compound	case	method	remark	¹⁷O quadrupolar coupling constant C_Q [MHz]
amorphous Ga-Zn oxide (Ga:Zn = 5:1)	O atom (bonded to 2 Ga and 1 Zn at 1.86 to 1.89 Å), defect-free, quenched sample 5	LAK on r²SCAN geometries	such values missed their lab check; a learned potential made the glass	4.92
amorphous multicomponent oxide with In, Ga and Zn cations in a mole ratio of 1:4:1	O atom (bonded to 3 Ga at 1.86 to 1.96 Å), melt-quench model no. 3, without defects	r²SCAN with semicore states	such values missed their lab check; a learned potential made the glass	4.50
indium zinc oxide (amorphous, 5 In per 1 Zn)	O atom (bonded to 3 In and 1 Zn; 3.47 Å from the defect) at an O vacancy (charge 0; the missing O was bonded to 2 In and 1 Zn; nearest metals Zn at 1.7 Å, In at 2.1 Å, In at 2.5 Å, Zn at 2.7 Å and In at 3.0 Å)	HSE06 on r²SCAN geometries	such values missed their lab check; a learned potential made the glass; it may ionize in a larger cell	3.50
amorphous In-Ga oxide (In:Ga = 1:1)	O atom (bonded to 2 In and 1 Ga; 3.40 Å from the defect) at interstitial H (charge +1; as a hydroxyl; nearest metals In at 2.7 Å, In at 2.7 Å, In at 2.8 Å, Ga at 3.0 Å and Ga at 3.4 Å)	HSE06 on r²SCAN geometries	such values missed their lab check; a learned potential made the glass	5.92
indium gallium oxide (amorphous, 1 In per 2 Ga)	O atom (bonded to 2 Ga at 1.79 to 1.83 Å), melt-quench model no. 6, without defects	LAK on r²SCAN geometries	such values missed their lab check; a learned potential made the glass	5.27
indium gallium oxide (amorphous, 1 In per 5 Ga)	O atom (bonded to 1 In and 2 Ga; 2.72 Å from the defect) at interstitial H (charge -1; as H on metal; nearest metals In at 1.8 Å, Ga at 2.5 Å, Ga at 2.7 Å, Ga at 2.9 Å and Ga at 3.0 Å)	HSE06 on r²SCAN geometries	such values missed their lab check; a learned potential made the glass; usually not the lowest form at this charge; the sign means little, as η is near 1	5.23